First-principles data

Crystal; Symmetry; Method; E_form [eV per atom]
IrPt; I41/amd; r2SCAN; 0.07